When the nitrogen-on-oxygen substitutional defect in InGaZnO4 (amorphous, 3 K/ps cooling) (O site originally coordinated by Ga (1.84 Å) and two In (2.06 and 2.12 Å)) is calculated with r²SCAN (remark: a learned potential made the glass; not checked against measurements, and a related check on crystals missed; one site in one model), the transition level above valence band (+1/-1) is 0.80 eV.
When Cd_Si in β-silicon nitride (P63/m) is calculated with r²SCAN with HSE06 band edges + a polaron self-interaction correction (remark: the host's gap may be too narrow), the transition level above valence band (-1/-2) is 1.86 eV and the transition level below conduction band (-1/-2) is 3.91 eV.
We ran DD-RSH-CAM on Mo_i in tetragonal zirconia (remark: a lower state may be missing; less sure for a partly filled d or f shell; a charge may not be stable; this method missed its lab check) and found that its transition level above valence band (+4/+3) is 3.13 eV, its transition level below conduction band (+4/+3) is 3.53 eV, its transition level above valence band (+3/+2) is 3.33 eV and its transition level below conduction band (+3/+2) is 3.34 eV.
We ran DD-RSH-CAM on Li_Al in α-alumina (remark: the host's gap may be too wide) and found that its transition level above valence band (-1/-2) is 2.90 eV and its transition level below conduction band (-1/-2) is 7.08 eV.
When Rh_Hf in monoclinic hafnium oxide (P21/c) (total magnetic moment 2 μB for q = +1 and 1 μB for q = 0) is calculated with HISS (remark: the spin is unsure; this method missed its lab check), the transition level above valence band (+1/0) is 1.07 eV and the transition level below conduction band (+1/0) is 5.51 eV.
When V_Ge in free-standing monolayer GeSe (puckered) is calculated with HSE (remark: one charge is never the lowest in HSE06 (negative U); such values missed their lab check), the transition level above valence band (0/-1) is 1.16 eV, the transition level below conduction band (0/-1) is 0.74 eV and the transition level relative to the vacuum level (0/-1) is -3.95 eV.
We ran DD-RSH-CAM on Mn_Sn in rutile tin dioxide (P42/mnm) (remark: less sure for a partly filled d or f shell; the carriers may be the host's own; a charge may not be stable; the host's gap may be too wide; this method missed its lab check) and found that its transition level above valence band (+2/+1) is 0.89 eV, its transition level below conduction band (+2/+1) is 3.25 eV, its transition level above valence band (+1/0) is 1.52 eV and its transition level below conduction band (+1/0) is 2.62 eV.
We ran r²SCAN with HSE06 band edges on S on N's site in Si2ON2 (Cmc21) (remark: an unsure finite-size correction; a charge may not be stable; the host's gap may be too narrow; the carriers probably lie mostly on the host's atoms; this method missed its lab check) and found that its transition level above valence band (-2/-3) is 5.72 eV and its transition level below conduction band (-2/-3) is 0.89 eV.